Calculated properties

p(2×2)-O/Ir(111) (0.25 ML, fcc hollow), surface Ir atom (bonded to 9 Ir, and to N of the adsorbate; 1.1 Å below the adsorbate-free surface's top heavy atom) beside intact adsorbed pyridine, adsorbate coverage of 0.98 per nm² by RPBE ΔSCF on r2SCAN+rVV10 geometries (remark: its lab check passed, but had no case like this; at best metastable, as a reacted form is lower) => core-level Ir 4f7/2 binding energy (from the Fermi level, calibrated to one measured line) 60.51 eV, core-level Ir 4f7/2 binding-energy shift (relative to the substrate's own line) -0.30 eV
Al(CH₃CH(CH₂)CH₃)F on the Al/Ir-terminated IrAl(110) surface by r2SCAN+rVV10//rev-vdW-DF2 (remark: the same calculation in rev-vdW-DF2 missed its lab check) => formation energy (against Al(s), CH4(g), HF(g) and H2(g)) -0.89 eV
TaAs in I41md, free-standing 0.95 nm diameter [110] nanowire, 20 atoms per repeat, as Ta10As10, 300 K, current along the wire, by projection on atomic spheres by r2SCAN (remark: partly reconstructed from the ideal cut; gapped, so only thermal carriers conduct and the value is very unsure) => share of the ballistic conductance (on the undercoordinated atoms) 75.0 %
bare Rh(111), N atom (in C6H18N3Sn; bonded to 2 C and Sn, and to Rh of the surface; one of 2 alike) of reacted Sn(NMe2)4 (split into C6H18N3Sn (on Rh) and C2H6N (on Rh)), coverage 1.01 per nm² by r2SCAN ΔSCF on r2SCAN+rVV10 geometries (remark: its lab check passed, but had no case like this; other products may be lower) => core-level N 1s binding energy (from the Fermi level, calibrated to one measured line) 398.33 eV